crystal & system & functional & remark & binding energy of the Mo 3d5/2 photoemission line (zero at the Fermi level, calibrated using one measured line) [eV] & Mo 3d5/2 CLS relative to the substrate component [eV] \\
\hline
(110) surface of molybdenum with a 2×1 superstructure of oxygen in threefold hollows at half-monolayer coverage & surface Mo atom (bonded to O and 10 Mo, and to O of the adsorbate; 1.0 Å below the adsorbate-free surface's top heavy atom) beside reacted Hf(MeCp)2Me(OMe) (split into C13H17HfO (on Mo and O) and CH3 (on Mo)), areal coverage of 0.55 per square nanometer & PBEsol ΔSCF on r²SCAN+rVV10 geometries & its lab check passed, but had no case like this; other products may be lower & 228.08 & 0.18 \\